According to DD-PBE0 on HSE06 geometries, the H(i)–Sc(Zr) pair in monoclinic zirconium oxide in P21/c, #14 (charge +1, spin 1/2, about C1 symmetry, nucleus: Sc with 7 O at 2.11 to 2.27 Å and 1 H at 2.28 Å, part of the defect, 2.27 Å from the atom with the most spin) (remark: not checked against measurements; a lower, rearranged state exists) has an e²qQ/h of ⁴⁵Sc of 9.70 MHz.